We ran r²SCAN+rVV10 on the reaction O-WF4(OH)* + H2O → O-WF3(OH)2* + HF (co-reactant's ligand exchange; following O-H* + WF6 → O-WF5* + HF and then O-WF5* + H2O → O-WF4(OH)* + HF; the grafted W is bonded to one O of the surface) on SiO2(101) (α-cristobalite, 4.9 single silanols/nm²) (1.63 nm² cell) and found that its highest occupied level of the slab relative to the vacuum level before the reaction is -8.62 eV, its lowest unoccupied eigenvalue of the slab prior to the step (E_vac = 0) is -4.70 eV, its vacuum-referenced highest occupied level of the reacted slab once any volatile product has desorbed is -8.49 eV and its lowest unoccupied eigenvalue of the final-state slab (E_vac = 0, any gas-phase product removed) is -4.59 eV.

When the band of the scissor of CH2 bonded to C and Ga (2 modes per cell) at the reacting site after the step O-H* + GaEt3 → O-GaEt2* + C2H6 on hydroxylated monoclinic HfO2(-111), with 2.3 terminal OH and 2.3 bridging OH per nm² (1.3 nm² cell) is calculated with rev-vdW-DF2 (remark: not checked against measurements; the product may have lower forms), the IR intensity per cell with the field normal to the surface is 1.9 km/mol.